{"formula": "Zr8OsRu", "sg": "P-1, no. 2", "case": "uniaxial strain ε = +1.6% along [001]", "xc": "PET-OMat-S (machine-learned potential)", "cell volume per atom [Å³ per atom]": 20.9}